Simulation summary

| Crystal | Functional | C-H bond length in the transition state (breaking bond) [Å] | Magnitude of the imaginary vibrational wavenumber at the saddle point, slab kept rigid [cm-1] | Bader charge on the adsorbate in the transition state (net) [e] | E_ZPE(TS) − E_ZPE(IS) [eV] |
|---|---|---|---|---|---|
| surface reaction cyclo[C(CHCH₃)CHCHCHCH](ads) → cyclo[C(CHCH₂)CHCHCHCH](ads) + H(ads) on Mo(110) | rev-vdW-DF2 | 1.51 | 934 | -1.39 | -0.15 |